DFT results

With r2SCAN+rVV10, we obtain for a neutral Si atom on Ge's site in chlorine-passivated germanium (001) surface with 2×1 periodicity (A = 1.28 nm² per surface cell) (remark: this method missed its lab check) a segregation energy to the first (top) atomic layer from the 9th (negative = energetically favored) of -0.36 eV, a layer-9-to-layer-2 segregation energy, negative values favour segregation of 0.03 eV, an energy change on moving the atom from the ninth to the third layer, between dimer rows of 0.02 eV, a segregation energy from the ninth to the third atomic layer (under a dimer row), negative if favourable of -0.01 eV, an E_seg(9→4), inter-row site, negative = favourable of 0.04 eV and an E_seg(9→4), site below a dimer row, negative = favourable of -0.04 eV.